Computed values

Compound & Symmetry & Method & Remark & CBM effective mass [m0] \\
\hline
Zn$_6$SnO$_8$ (zinc tin oxide) & Fm-3m, No. 225 & DFT-PBEsol & - & 0.20 \\
Zn$_3$S$_2$Te & Imm2, No. 44 & DFT (LDA) & - & 0.13 \\
Ag2YBiTe4 & P2/m & mBJ & doubtful: the gap is so narrow that the bands may be inverted & 0.18 \\
ScBr$_2$I & C2/m, No. 12 & rVV10 & - & 1.14 \\